Ca3Fe2O4Cl2 in I4/mmm, No. 139, fixed Sr3Fe2O4Cl2 cell / r²SCAN / mean distance to the closest neighbouring atom: 2.324 angstrom / average distance from the Ca site to its first coordination shell: 2.531 angstrom
BaSrHgP2 in Cmc21 / r²SCAN / directional harmonic mean hole mass ⟨1/m_h*⟩⁻¹: 0.298 m0
SrScPt2Ga2 in P-3m1, No. 164 / SevenNet-l3i5 (machine-learned potential) / formation energy: -0.94 eV per atom
TaNbZn4Tl2 in P4/mmm, No. 123, (110) in-plane biaxial strain of -1% / WC / D(E) averaged from about 0.4 eV below to about 0.4 eV above E_F: 0.314 states/eV per atom
V12Sn2SiGe in Fm-3, No. 202 / vdW-DF2 / D(E) averaged from about 0.4 eV below to about 0.4 eV above E_F: 1.303 states/eV per atom
Ta3Hf3GeSi2 in P-62m, No. 189 / HSE06 / computed E_g: 0.00 eV
PdS6Br2 in P-1, No. 2, uniaxial strain ∥ [001]: +0.5% / SOGGA11-X / computed E_g: 4.02 eV
Pt3NiGe4 in Pm / PET-OMat-S (machine-learned potential) / Hill-averaged shear modulus G_H: 45.65 GPa / Young's modulus (Voigt–Reuss–Hill average): 123.2 GPa / Poisson's ratio (Hill): 0.349 / polycrystalline longitudinal sound velocity: 4.043 km s⁻¹ / transverse elastic wave velocity in the polycrystal: 1.946 km s⁻¹ / Debye temperature Θ_D from the average sound velocity: 258.0 K
Al2NP in Pmn2_1, No. 31 / PET-OMAD-S (machine-learned potential) / Hill-averaged shear modulus G_H: 55.03 GPa / Young's modulus (Voigt–Reuss–Hill average): 142.8 GPa / Poisson's ratio (Hill): 0.298 / H_V (empirical estimate): 8.309 GPa / polycrystalline longitudinal sound velocity: 8.232 km s⁻¹ / transverse elastic wave velocity in the polycrystal: 4.418 km s⁻¹
NbB2 in P63/mmc, on the lattice of WB2 / PBEsol (remark: doubtful) / transverse elastic wave velocity in the polycrystal: 6.077 km s⁻¹ / Debye temperature Θ_D from the average sound velocity: 959.9 K [lab value: unstrained NbB2 (P6/mmm): Debye temperature 606 K (calorimetric, low temperature, acoustic modes only convention, low-temperature heat capacity)]
Ca3In2O6 in I4/mmm / DD-r2SCANH / computed E_g (direct): 4.627 eV
Nb5Au2 in I4/mmm, No. 139 / r²SCAN / unit cell dimension a: 3.373 angstrom / cell length c: 21.96 angstrom / density: 11.41 g/cm^3 / mean distance to the closest neighbouring atom: 2.842 angstrom
Hf3Se5Te in R3, No. 146 / vdW-DF-cx (remark: doubtful: it includes the strain energy of another functional's geometry) / formation energy: -1.30 eV per atom
C7H8O2Te in P-1 / r2SCAN+D3(BJ) / average electron effective mass: 2.28 m0
Pt3Ni in P4/mmm, No. 123, uniaxial strain ∥ [001]: +0.8% / AM05 / computed E_g: 0.00 eV
La4H11F in Cm / PBEsol / computed E_g (direct): 2.122 eV
Sc2GeAt2 in R-3m / rev-vdW-DF2 / cell volume per atom: 29.5 A^3/atom
Na2CdSiS4 in I-42m, No. 121 / PBEsol / stiffness matrix element C13: 29.67 GPa / stiffness matrix element C33: 66.35 GPa / stiffness matrix element C44: 1.79 GPa / Poisson's ratio (Hill): 0.417
Cu2PtNiAl4 in Fmm2, No. 42 / MACE-MPA-0 (machine-learned potential) / transverse elastic wave velocity in the polycrystal: 2.212 km s⁻¹ / Debye temperature Θ_D from the average sound velocity: 314.9 K
CsLaS2 in P6_3/mmc, No. 194 / LDA / computed E_g: 2.36 eV
Hf3Zr2TiCu6 in Cmm2, No. 35 / PBEsol / cell volume per atom: 16.1 A^3/atom
MgVO3 in Cmcm, No. 63, (010)-plane biaxial strain: -3%, cell clamped out of plane / LDA+U / average electron effective mass: 2.41 m0
NiIn4 in Im-3m / HSE06 (remark: doubtful) / D(E) averaged from about 0.2 eV below to about 0.2 eV above E_F: 0.458 states/eV per atom
C11H7N in P2_1, No. 4, (001)-plane biaxial strain: +2.25%, cell clamped out of plane / r2SCAN+D4 / average electron effective mass: 3.58 m0
Sr2CaCl6 in Immm, No. 71 / HSE06+D3 / computed E_g: 6.60 eV
V5CuOs4 in P4/mmm / PBEsol / formation energy: -0.14 eV per atom
KAg2AuS2 in C2/c, No. 15 / r²SCAN / density: 5.286 g/cm^3 / mean distance to the closest neighbouring atom: 2.547 angstrom / unit cell dimension a: 9.988 angstrom / unit cell dimension b: 5.917 angstrom / cell length c: 10.97 angstrom / angle between the a and c axes of the conventional cell: 90.70 degrees
Mg2HfZrRh2Ga2 in P-4m2, No. 115 / PBEsol / formation energy: -0.50 eV per atom
KSnAs in P6_3mc, No. 186, fixed KSnSb cell / PBEsol / computed E_g (direct): 0.516 eV
AgAu3Hg4S4 in P-1, +3% biaxial strain in the (100) plane / PBEsol / cell volume per atom: 24.3 A^3/atom
Ba3MgFe2O9 in P-3m1, No. 164 / PET-OMat-S (machine-learned potential) / cell volume per atom: 13.3 A^3/atom
SrSnZr2O6 in R3, No. 146 / HSE06 / cell volume per atom: 16.0 A^3/atom